DFT results

## CuIn3P2Se2 [P-4m2]
r2SCAN+rVV10 results
magnetization M: 0.00 μ_B/atom

## quartz-type GaO4P
r2SCAN+rVV10 results
magnetization M: 0.00 μ_B/atom

## Ra2ZrS4 [I4/mmm]
r2SCAN+rVV10 results
magnetization M: 0.00 μ_B/atom

## B2Pt5 [C2/c]
DFT (PBEsol) results
magnetization M: 0.00 μ_B/atom

## OPYZn [R-3m]
hybrid DFT (HSE06) results
magnetization M: 0.00 μ_B/atom

## Al9Cu3Na [C2/m]
DFT (r2SCAN) results
magnetization M: 0.00 μ_B/atom

## Nb7O21Sr6 [R-3]
DFT (r2SCAN) results
magnetization M: 0.00 μ_B/atom

## C3Hf2Mo2 [C2/m]
DFT (r2SCAN) results
magnetization M: 0.00 μ_B/atom